First-principles data

Q: What does PBEsol ΔSCF on r²SCAN geometries give for a defect pair of Ca incorporated on the Al sublattice and Zr incorporated on the Al sublattice in alpha-Al2O3 (R-3c, #167) (charge 0, atom: O with 2 Al at 1.84 to 1.86 Å, 1 Zr at 2.08 Å and 1 Ca at 2.36 Å, 2.1 Å from the defect) (remark: such values missed their lab check)?
A: The O 1s BE shift vs. pristine crystal is -0.45 eV.

Q: What does LAK ΔSCF on r²SCAN geometries give for an O atom (neighbours Ga at 1.83 Å (which has 4 O), Zn at 1.91 Å (4 O), Zn at 1.94 Å (3 O); 3.03 Å from the defect) at an O vacancy (charge 0; the missing O was bonded to 1 Ga and 2 Zn; nearest metals Ga at 1.5 Å, Zn at 1.6 Å, Zn at 1.8 Å, Zn at 2.9 Å and Zn at 3.8 Å) in amorphous ternary oxide containing gallium and zinc in a mole ratio of 1 to 1 (remark: not checked against measurements; a learned potential made the glass)?
A: The O 1s BE shift vs. mean O BE of the defect-free film is -0.86 eV.